First-principles data

Within G0W0 from r²SCAN, Sm2O3 [C2/m] (remark: 4f levels left out) is found to have a calculated G₀W₀ gap of 5.88 eV. In the lab, Sm2O3 (B-form, C2/m) shows an optical gap of 5.04 eV (film, 298 K, UV absorption edge).

Within r²SCAN, interstitial C in L12 TiAl<sub>3</sub> [Pm-3m] is found to have a binding energy E<sub>b</sub> of one inserted C atom of -1.04 eV, a volume change on inserting one C atom of 7.3 Å3 and a change in total cell magnetisation on addition of one carbon atom of 0.00 μ_B.

the rhombohedral Y<sub>2</sub>Co<sub>17</sub>(11-23) surface was studied in r²SCAN, where its surface energy σ equals 2.16 J/m^2.

Within r²SCAN, monoclinic CsYMo<sub>2</sub>O<sub>8</sub> [P2/c] is found to have a ρ of 4.63 g/cm^3, a ΔE vs. competing phases of -44 meV atom⁻¹ and an E<sub>coh</sub> per atom of 5.88 eV/atom.